Simulation summary

RPBE-D3//r²SCAN+rVV10 predicts that PH3 adsorbed on bare Si(100), with buckled dimers (p(2×2)) (coverage 0.85 per nm², intact) (remark: the same calculation in r2SCAN+rVV10 missed its lab check) has an E_ads (negative for stable adsorption) of -1.08 eV.